Calculated properties

compound; theory; remark; result
reaction Ru(MeCp)2* → Ru(cyclo[C(CH2)CHCHCHCH])(MeCp)* + H* on Ru(0001); RPBE//rev-vdW-DF2; the reactant is unbound in this method, so this means little; activation barrier from the adsorbed reactant 0.70 eV
reaction Mo(C6H6)2* → Mo(cyclo[CCHCHCHCHCH])(C6H6)* + H* on Mo(111); rev-vdW-DF2; this method missed its lab check; "activation barrier from the adsorbed reactant 0.54 eV; energy of the transition state relative to the gas-phase reactant -0.90 eV"